When gaseous ZrCp (name: (cyclopentadienyl)zirconium) is calculated with ωB97X-D3(BJ) (remark: a ground state's spin is unsure), the zero-point energy is 2.270 eV.
We ran harmonic transition-state theory on rev-vdW-DF2 on the reaction CH2OH* → CH2* + OH* on Mo(111) (remark: this method missed its lab check on barriers) and found that its log10 of the forward rate constant in s⁻¹ (200 °C) is 9.9, its log10 of the forward rate constant in s⁻¹ (300 °C) is 10.5, its log10 of the forward rate constant in s⁻¹ (400 °C) is 11.0 and its log10 of the backward rate constant in s⁻¹ (300 °C, per site at unit coverages) is -1.9.
We ran LC-ωPBE-D3(BJ)/SMD//B3LYP-D4 on the oxidation of the Ge–Ge bond in the germanium cluster model GeH(GeH3)F–GeH3 by peracetic acid in aqueous solution (extra explicit H2O: 3, etchant: 1 mol/L, reaction type: multistep oxidation) (remark: this method missed its lab check) and found that its Gibbs energy of the reactant complex relative to the separated reactants (25 °C) is 24.5 kJ/mol, its Gibbs energy of the intermediate relative to the separated reactants (adduct, 25 °C) is 59.7 kJ/mol, its Gibbs energy of the second transition state relative to the separated reactants (Ge-O forms, Ge-Ge breaks and O-O breaks, 25 °C) is 139.9 kJ/mol and its Gibbs energy of the product complex relative to the separated reactants (25 °C) is -352.8 kJ/mol.
When an O atom (bonded to 2 In and 2 Ga; 3.40 Å from the defect) at interstitial H (charge +1; as a hydroxyl; nearest metals In at 2.7 Å, Ga at 2.7 Å, In at 2.7 Å, In at 2.8 Å and In at 2.9 Å) in amorphous multicomponent oxide with In, Ga and Zn cations in a mole ratio of 4:1:1 is calculated with r²SCAN (remark: such values missed their lab check; a learned potential made the glass), the quadrupole coupling C_Q of ¹⁷O is 2.84 MHz and the field-gradient asymmetry η is 0.25.
We ran RPBE//rev-vdW-DF2 on the reaction Hacac* → acac* + H* on Si-terminated PtSi(011) (axes b < a < c) (Hacac: acetylacetone (enol), acac: acetylacetonate) and found that its activation barrier from the adsorbed reactant is 0.89 eV and its energy of the transition state relative to the gas-phase reactant is 0.13 eV.
When an isolated pair of neutral Li and Sr atoms (lowest electronic state found, positive if the Sr end is positive) is calculated with scalar-relativistic r2SCAN, the dipole moment (0.35 Å apart) is -0.15 D, the dipole moment (0.4 Å apart) is -0.35 D, the dipole moment (0.45 Å apart) is -0.27 D, the dipole moment (0.5 Å apart) is -0.03 D, the dipole moment (0.6 Å apart) is 0.59 D and the dipole moment (0.7 Å apart) is 1.21 D.
When the reaction O-H* + Mo(cht)(CO)3 → O-Mo(CO)3(cht·H)* (Mo(cht)(CO)3 = tricarbonyl(cycloheptatriene)molybdenum) on OH-terminated amorphous Al2O3 (7.2 OH nm⁻²) (in-plane cell area 1.11 nm²) is calculated with HSE06-D3(BJ)//r2SCAN+rVV10 (remark: not checked against measurements; includes a surface proton's move; one patch of a glass that a learned potential made; the slab has a lower form), the reaction energy (from the separated reactants to the adsorbed products, with the surface annealed) is -0.44 eV.
We ran r2SCAN ΔSCF on the B-As pair (B_{Ga}–As_{N}) in hexagonal GaN (charge 0, atom: Ga with 3 N at 1.93 to 1.94 Å and 1 As at 2.28 Å, 2.3 Å from the defect) (remark: such values missed their lab check, which had only other elements) and found that its core-level Ga 2p binding-energy shift (relative to the perfect crystal) is -0.20 eV, its initial-state part of the Ga 2p shift (relative to the perfect crystal) is 0.04 eV and its final-state (screening) part of the Ga 2p shift (relative to the perfect crystal) is -0.24 eV.
When an O atom (bonded to 3 In; 3.57 Å from the defect) at an O vacancy holding one H (charge -1; as H on metal; the missing O was bonded to 3 In and 1 Zn; nearest metals In at 1.9 Å, In at 2.2 Å, In at 2.2 Å, In at 2.4 Å and Zn at 2.9 Å) in amorphous multicomponent oxide with In, Ga and Zn cations in a mole ratio of 4:2:3 is calculated with r²SCAN (remark: such values missed their lab check; a learned potential made the glass; it may ionize in a larger cell; metals trap two of the electrons, and in HSE06 such forms are almost never as stable as charge +1), the quadrupole coupling C_Q of ¹⁷O is 3.35 MHz and the field-gradient asymmetry η is 0.88.
When an O atom (bonded to 2 In, 1 Ga and 1 Zn; 2.90 Å from the defect) at an O vacancy (charge +2; the missing O was bonded to 3 In and 1 Zn; nearest metals In at 2.2 Å, In at 2.3 Å, In at 2.6 Å, Zn at 2.7 Å and Ga at 3.1 Å) in amorphous InGaZnO4 quenched at 3 K/ps is calculated with r²SCAN (remark: not checked against measurements; a learned potential made the glass; without the cell's charged background, about 0.2 eV higher per unit of positive charge; with the core hole its sign may differ), the initial-state O 1s binding-energy shift (relative to its element's mean in the defect-free film) is 0.01 eV and the initial-state O 1s binding-energy shift (relative to the same atom without the defect) is 0.35 eV.
We ran ωB97M-V//PBE0-D3(BJ) on the gas-phase reaction AlH2(NHtBu) → AlH + tBuNH2 (remark: not checked against measurements) and found that its activation enthalpy at 298 K (one step) is 286.2 kJ/mol, its Gibbs energy of activation at 298 K and 1 bar (one step) is 285 kJ/mol, its Gibbs energy of activation at 500 K and 1 bar (one step) is 284 kJ/mol and its Gibbs energy of activation at 700 K and 1 bar (one step) is 284 kJ/mol.
We ran PBEsol on HfO2:Lu (Pca2₁, 12.5% cation-site substitution, 3.12% of O sites vacant for charge balance) (stress-free boundary conditions, one quasirandom Hf28Lu4O62 simulation cell, whole-cell polarization switching that swaps polar and spacer layers) (remark: the same calculation in r2SCAN+rVV10 missed its lab check; real films switch at far lower fields) and found that its intrinsic coercive field from the path's steepest slope (forward) is 8.9 MV/cm and its intrinsic coercive field from the path's steepest slope (backward) is 4.7 MV/cm.
We ran rev-vdW-DF2//r2SCAN+rVV10 on the reaction O-H* + MoO2Cl2 → O-MoO2Cl* + HCl at a full inhibitor layer of butanethiol (bound by BuSH + OH* → C4H9S* + H2O; 2.7 per nm²) on OH-terminated amorphous TiO2 (4.1 OH nm⁻²) (in-plane cell area 1.46 nm²) (remark: not checked against measurements; an unconfirmed saddle; one patch of a glass that a learned potential made) and found that its transition-state energy (relative to the separated reactants) is -0.46 eV, its activation barrier (from the adsorbed state) is 0.67 eV and its shift of the transition-state energy by the inhibitor (inhibited less uninhibited surface, each at its best site) is 0.16 eV.
When the aqueous Si etch reaction in which HF aided by acetic acid cleaves the Si-Si bond of the model cluster Si(SiH3)(OH)2-SiH3 (with 3 extra water molecules treated explicitly, 1 mol L⁻¹ preassembled etchant, via an associative pathway) is calculated with ωB97M-V/SMD//B3LYP-D4 (remark: this method missed its lab check), the Gibbs energy of the reactant complex relative to the separated reactants (25 °C) is 16.3 kJ/mol, the Gibbs energy of the first transition state relative to the separated reactants (Si-F forms, 25 °C) is 44.0 kJ/mol, the Gibbs energy of the intermediate relative to the separated reactants (adduct, 25 °C) is 36.6 kJ/mol, the Gibbs energy of the second transition state relative to the separated reactants (Si-Si breaks and 2 H transfers, 25 °C) is 66.8 kJ/mol and the Gibbs energy of the product complex relative to the separated reactants (25 °C) is -122.0 kJ/mol.
We ran ωB97M-V without VV10//ωB97X-D3(BJ) on gaseous SeHF (name: fluorohydridoselenium) and found that its dipole moment is 1.88 D.
When the reaction O-H* + WF6 → O-WF5* + HF on Cu2O(100) with a bridging OH density of 5.6 nm⁻², as a model of the native oxide on Cu (A = 1.43 nm², P = 10 Pa) is calculated with transition-state theory on optB88-vdW//r2SCAN+rVV10 (remark: not checked against measurements), the Arrhenius activation energy of desorption of the gaseous product (250 °C) is 0.49 eV and the log10 of the rate constant of desorption of the gaseous product in s⁻¹ (250 °C) is 10.9.
We ran transition-state theory on r2SCAN+rVV10 (no better than guessing on published processes) on the initial uptake of tricarbonyl(trimethylenemethane)ruthenium after the inhibitor ethanol (100 Pa; a full layer wherever it stays) on clean molybdenum (110) versus OH-terminated amorphous SiO2 (4.1 OH/nm²) (precursor partial pressure 10 Pa) (remark: this method missed its lab check on sticking probabilities; first steps on ideal surfaces, not a film's selectivity; one patch of a glass that a learned potential made; the limits are for a further step that takes 1 s or no time; the reference surface relaxed to a lower form; the slab has a lower form; this approach missed its lab check on selectivity; uptake on Mo(110) is rough) and found that its lower limit of log10 of the uptake rate on Mo(110) over that on SiO2 (250 °C) is 2.2, its lower limit of log10 of the uptake rate on Mo(110) over that on SiO2 (350 °C) is 1.7, its upper limit of log10 of the uptake rate on Mo(110) over that on SiO2 (250 °C) is 3.7 and its upper limit of log10 of the uptake rate on Mo(110) over that on SiO2 (350 °C) is 4.9.
We ran HSE06 at r2SCAN's lattice on the O-O pair (O_{i}–O_{i}) in alpha-quartz SiO2 in P3221 (charge +1, C1 but nearly C2 symmetry, local vibrational mode: the only one, mainly a stretch of O-O) (remark: its lab check passed, but had no case like this) and found that its harmonic wavenumber is 1881 cm-1.
When a Zn atom (bonded to 4 O at 1.94 to 2.05 Å; 2.8 Å into the amorphous InGaZn4O7 from the interface) in a stack of amorphous InGaZn4O7 with an amorphous Al2O3 overlayer is calculated with HSE06 ΔSCF (remark: atoms' shifts narrowly missed their lab check; one small model of the interface), the core-level Zn 2p binding-energy shift (relative to the mean line inside the amorphous InGaZn4O7) is 0.50 eV.
We ran r2SCAN-D4//ωB97X-D3(BJ) on gaseous MoCl3(OMe) (name: trichloro(methoxo)molybdenum) (remark: the singlet is spin-contaminated, so the true gap is probably about twice this) and found that its electronic energy of the singlet relative to the triplet is 0.38 eV.
When the reaction Si3H8(g) → SiH(SiH3)2* + H* (dissociative adsorption; SiH(SiH3)2 goes to the Ge atom and H to the Si atom) at the two atoms of one dimer (bare Si and bare Ge) on unpassivated, adsorbate-free Si(001) surface, 2×1 (in-plane supercell area 2.36 nm²) is calculated with r2SCAN+rVV10 (remark: not checked against measurements), the adsorption energy before reaction (negative if bound) is -0.83 eV and the reaction energy (from the separated reactants to the product) is -2.50 eV.
When the S–Sr pair (neutral atoms, isolated) (CM-frame energies, classical scattering off the repulsive wall of the lowest electronic state found) is calculated with scalar-relativistic CCSD(T) (remark: not checked against measurements), the momentum-transfer cross section (at 100 eV) is 4.12 Å², the momentum-transfer cross section (at 300 eV) is 2.42 Å², the momentum-transfer cross section (at 1000 eV) is 1.14 Å² and the momentum-transfer cross section (at 3000 eV) is 0.543 Å².
We ran rev-vdW-DF2 on SiH2F* dissociation to SiH2* + F* on Si-terminated RhSi(011), a MnP-type structure indexed with b < a < c (remark: this method missed its lab check) and found that its activation barrier from the adsorbed reactant is 0.21 eV.
We ran LC-ωPBE-D3(BJ)/SMD//B3LYP-D4 on the aqueous cleavage of the Si-N bond of Si(NH2)2F-NHSiH3 (a cluster model of silicon nitride) by water (helped by acetic acid) (3 additional explicit H₂O, etchant at 1 mol L⁻¹, associative reaction path) (remark: this method missed its lab check; probably overstates the barrier, as another protonated group would leave first; ωB97M-V's Si-N barriers are far below those from measured etch rates) and found that its Gibbs energy barrier at 25 °C (largest rise from the reactants or any minimum reached first, even off the path) is 34.8 kJ/mol and its log10 of the Eyring rate per bond in s⁻¹ (25 °C, 1 mol/L of etchant) is 6.7.